Calculated properties

Al4GaN5 (R3m); PET-MAD-S 1.6+D3(BJ) (machine-learned potential); elastic tensor component C44: 110.4 GPa; Poisson's ratio (Hill): 0.233; empirical Vickers hardness estimate: 19.36 GPa; polycrystalline longitudinal sound velocity: 9.702 km s⁻¹; transverse acoustic velocity vT in polycrystalline form: 5.728 km s⁻¹; elastic Debye temperature θD: 862.1 K
molybdenum (Mo); DFT (PBEsol); elastic tensor component C44: 105.5 GPa [experiment: C44 = 110 GPa (single crystal, 293 K, ultrasonic)]
WNbAl10 (P312); SevenNet-l3i5 (machine-learned potential); elastic tensor component C44: 43.15 GPa
Hf2SeSCl4 (P4/mmm); PET-MAD-S 1.6 (machine-learned potential); elastic tensor component C44: 22.04 GPa
Co2Pd2Ni (R3m); EAM (force field); elastic tensor component C44: 50.13 GPa; Poisson's ratio (Hill): 0.349; polycrystalline longitudinal sound velocity: 4.933 km s⁻¹; transverse acoustic velocity vT in polycrystalline form: 2.374 km s⁻¹; elastic Debye temperature θD: 339.6 K
Hg2SeTe (P3m1); DFT (PBE) (remark: doubtful); elastic tensor component C44: 10.61 GPa; Poisson's ratio (Hill): 0.358; polycrystalline longitudinal sound velocity: 2.659 km s⁻¹; transverse acoustic velocity vT in polycrystalline form: 1.250 km s⁻¹; elastic Debye temperature θD: 129.5 K
InGa3Te4 (P3m1); PET-OMat-S+D3(BJ) (machine-learned potential); elastic tensor component C44: 11.51 GPa; Poisson's ratio (Hill): 0.253
Al2NP (P3m1); DFT (PBE); elastic tensor component C44: 51.89 GPa